compound & symmetry & case & functional & result \\
\hline
Li2CN2 & I4/mmm & -1.5% biaxial strain in the (001) plane & PET-MAD-S 1.6 (machine-learned potential) & energy relative to the unstrained structure 1.122 meV per atom; average in-plane stress (σ_xx + σ_yy)/2 (tensile > 0) -1.054 GPa \\
GeSiC2 & R3m & +2.4% biaxial strain in the (0001) plane, other dimensions held & SCAN & hole effective mass (harmonic mean over directions) 0.351 mₑ; energy relative to the unstrained structure 19.55 meV per atom; average in-plane stress (σ_xx + σ_yy)/2 (tensile > 0) 11.27 GPa \\